Simulation summary

Crystal & Symmetry & Theory & K$_{0}$ [GPa] & experiment \\
\hline
Pd$_{5}$Ba & P6/mmm, hexagonal & PBEsol & 122 & - \\
HgNi$_{2}$Se$_{3}$ & P$\bar{3}$m1, trigonal & PET-OMat-S (machine-learned potential) & 43 & - \\
ordered Ge$_{0.25}$Si$_{0.75}$ & P$\bar{4}$m2, tetragonal & PBE & 82 & - \\
ZnMnO$_{2}$ & Pmc2$_{1}$, orthorhombic & PET-OMat-S (machine-learned potential) & 114 & - \\
Ge-III & - & PBE & 52 & bulk modulus = 76 GPa (Ge-III, st12, pressure derivative fixed at 5, compression) \\
cubic InN & - & r2SCAN+D4 & 141 & InN (wurtzite, P63mc): bulk modulus = 125 GPa (X-ray diffraction) \\
ordered Hg$_{0.2}$Zn$_{0.8}$S & I$\bar{4}$m2, tetragonal & Stillinger-Weber (force field) & 75 & - \\
Ga$_{2}$Ba & P4/nmm, tetragonal & PET-OMAD-S (machine-learned potential) & 24 & - \\